Computed values

1. AgSnBi [I4mm]: LDA bulk modulus K 70 GPa
2. tetragonal SiGe7 [No. 115]: PET-OMat-S (machine-learned potential) bulk modulus K 59 GPa
3. rhombohedral CaAl2 [No. 166]: r²SCAN (remark: doubtful: the k-mesh, or the interpolation on it, may be too coarse) bulk modulus K 27 GPa [expt.: CaAl2 (Fd-3m): bulk modulus 47 GPa]
4. triclinic LiHg2TlTe4 [No. 1]: PET-OMAD-S (machine-learned potential) bulk modulus K 29 GPa
5. Tl2FeFCl3 [Immm]: CHGNet 0.3.0 (machine-learned potential) (remark: not the ground state) bulk modulus K 15 GPa
6. trigonal Cd2Zn2SSe3 [No. 156]: r²SCAN bulk modulus K 60 GPa
7. triclinic Mg4SeSTe2 [No. 1]: PET-MAD-S 1.6 (machine-learned potential) bulk modulus K 43 GPa
8. tetragonal Au5CoNi2 [No. 139]: PET-OMat-S (machine-learned potential) bulk modulus K 146 GPa
9. V3RhGaTe8 [R3m]: SevenNet-0 (machine-learned potential) bulk modulus K 24 GPa
10. InTiPt6 [P4/mmm]: PET-MAD-S 1.6 (machine-learned potential) bulk modulus K 180 GPa
11. triclinic K2H4SnS2O10 [No. 2]: MACE-MPA-0 (machine-learned potential) bulk modulus K 23 GPa
12. orthorhombic Mg2PtPd3 [No. 65]: PET-OMat-S (machine-learned potential) bulk modulus K 121 GPa
13. orthorhombic Lu3NbO7 [No. 62]: MACE-MPA-0 (machine-learned potential) bulk modulus K 140 GPa
14. tetragonal RuMn [No. 123]: GGA-PBEsol bulk modulus K 263 GPa
15. trigonal PoBiBr [No. 156]: vdW-DF-cx bulk modulus K 33 GPa
16. La6As3PSe2 [C2/m]: r²SCAN bulk modulus K 72 GPa